Within DFT (PBEsol), the (001) surface of LiPoO2Br (P21/m) (21.5 Å film) is found to have a surface energy of 0.79 J/m2.
Within DFT (PBEsol), VNi2Al (Fm-3m) is found to have a volume of 11.8 Å³/atom.
The (110) surface of Cs2ScAgF6 (Fm-3m) (12.6 Å film) was studied in PET-MAD-S 1.6 (machine-learned potential), where its surface energy equals 0.40 J/m2.
monoclinic GaCu₃Ta₂ (P2/m, #10) was studied in vdW-DF-C09, where its density of states within about 0.4 eV of the Fermi level equals 0.743 states/eV per atom.
Within DFT (PBEsol), tetragonal Ni₂MgSi₂ (I4/mmm, #139) is found to have a volume of 13.8 Å³/atom.
Within SevenNet-0+D3(BJ) (machine-learned potential), monoclinic Bi₂Te₂Se (Cm, #8) is found to have a volume of 32.0 Å³/atom.
Within SCAN, the (100) surface of orthorhombic BeSiN2 (Pna21) (12.4 Å film) is found to have an ionization energy of 5.97 eV.
SrZnGa (Imm2) was studied in DFT (PBEsol), where its elastic Debye temperature equals 276.5 K.
orthorhombic Al₄AuRu₃ (Pmmm, #47) was studied in r²SCAN+SOC, where its density of states within about 0.4 eV of the Fermi level equals 0.247 states/eV per atom.
a trigonal Ag₇Pd₂(101̄0) slab (P3̄1m, #162) (17.0 Å slab) was studied in DFT (PBEsol), where its density of states within about 0.2 eV of the Fermi level equals 0.323 states/eV per atom.
Within DFT (PBEsol), a tetragonal Al₄Co₂Ru₃Nb(110) slab (P4mm, #99) (4.2 Å slab) is found to have a mean distance to the nearest neighbour of 2.457 Å, a distance between the film's outermost nuclei of 2.365 Å and a shortest distance between two atoms of 2.373 Å.
Within PET-OMAD-S (machine-learned potential), monoclinic VSr₂N₃ (C2/c, #15) is found to have a volume of 15.6 Å³/atom.
A film, in (010) orientation, of Pt₅Cr (roughly 12 angstroms thick) was studied in DFT (PBEsol), where its lattice constant a equals 3.854 Å, its lattice constant b equals 3.896 Å, its mean distance to the nearest neighbour equals 2.663 Å and its height between the outermost atoms equals 9.506 Å.
Within optB86b-vdW, the neutral Cu vacancy (next to 4 Ag, 6 Cu and 2 Ti) in orthorhombic Cu₄AgTi₃ (Pmm2, #25) (pure-element reservoirs, 32-atom supercell) (remark: doubtful: it includes the strain energy of another functional's geometry) is found to have a formation energy of 1.04 eV.
A Br-for-S substitution (5-fold site) in orthorhombic InCuSrS₃ (Cmcm, #63) (1 of 18 replaced) was studied in hybrid DFT (HSE06), where its calculated widest gap near the Fermi level equals 1.340 eV and its calculated gap between filled and empty levels equals 0.000 eV.
The neutral Cu vacancy (site 1 of 2) in rhombohedral Cu₄Pt₃ (R3, #146) (28-atom cell, Pt-rich growth conditions) was studied in DFT (r2SCAN), where its formation energy equals 1.14 eV.
Within vdW-DF-C09, Hg3Zn3Se4Te2 (Cm) (remark: doubtful: it includes the strain energy of another functional's geometry) is found to have a formation energy of -0.30 eV/atom.
A neutral Se antisite on the S site in hexagonal W₃TaS₂Se₆ (P6̄m2, #187) (pure-element reservoirs, 48-atom supercell) was studied in HSE06+D3(BJ) (remark: doubtful: it includes the strain energy of another functional's geometry), where its formation energy equals 0.35 eV.
Within PET-OMat-S (machine-learned potential), cubic In₂Ir (Fm3̄m, #225) is found to have a longitudinal speed of sound in a polycrystal of 3.454 km/s, a transverse speed of sound in a polycrystal of 1.331 km/s and an elastic Debye temperature of 160.2 K.
Within BLYP, Cu substituting for Pd (next to 8 Ag and 4 Pd) in Pd4Ag5 (C2/m) (1 in 16) (remark: doubtful: it includes the strain energy of another functional's geometry) is found to have a substitution energy of 0.19 eV.
LiSr2RuO6 (I4/m) was studied in DFT (LDA), where its net magnetic moment equals 0.00 μB/atom.
Within DFT (LDA), the neutral Se vacancy (next to 4 Pb and 2 Sn) in monoclinic SnPb₂S₂Se (Pm, #6) (pure-element reservoirs, 24-atom supercell) (remark: doubtful: it includes the strain energy of another functional's geometry) is found to have a formation energy of 2.46 eV.
orthorhombic Ni₅PdFe₂Mn₂ (Pmmm, #47) was studied in WC (remark: doubtful: it includes the strain energy of another functional's geometry), where its energy of mixing from Fe4PdNi5 and Mn4PdNi5 in the Pmmm structure equals 6.463 meV/atom.
An atomically thin sheet of monoclinic CrHfS₂Te₂ (P2/m, #10) (1 monolayer) was studied in DFT (LDA), where its calculated band gap equals 0.00 eV.
Within HSE06+D3(BJ), a Bi-for-Se substitution (next to 3 Ta) in trigonal TaZrSe₄ (P3̄m1, #164) (1 of 16 replaced) is found to have a density of states within about 0.4 eV of the Fermi level of 0.294 states/eV per atom.
Within TASK, the (100) surface of WCrB (Immm) (6.1 Å film) is found to have a density of states within about 0.2 eV of the Fermi level of 0.721 states/eV per atom.
Within PET-OMat-S (machine-learned potential), Cs3RbSe12 (P1) is found to have a bulk modulus of 8 GPa.
Within r²SCAN+rVV10, a Co-for-Ni substitution (next to 12 Ni) in cubic Ni₇Cr (Fm3̄m, #225) (1 of 28 replaced) (remark: doubtful: it includes the strain energy of another functional's geometry) is found to have a substitution energy of -0.20 eV.
tetragonal Tl₂Pd (I4/mcm, #140) was studied in DFT (r2SCAN), where its density of states within about 0.2 eV of the Fermi level equals 0.401 states/eV per atom.
tetragonal ScSbSe (P4/nmm, #129) was studied in DFT (r2SCAN), where its lattice constant a equals 3.858 Å, its lattice constant c equals 9.830 Å, its density equals 5.577 g/cm³, its mean distance to the nearest neighbour equals 2.804 Å and its shortest distance between two atoms equals 2.726 Å.
cubic SnInSb (F4̄3m, #216) was studied in HSEsol, where its calculated band gap equals 0.00 eV.
The (001) surface of Pb4CdS5 (I4/m) (5.9 Å film) was studied in PET-OMat-S (machine-learned potential), where its surface energy equals 0.09 J/m2.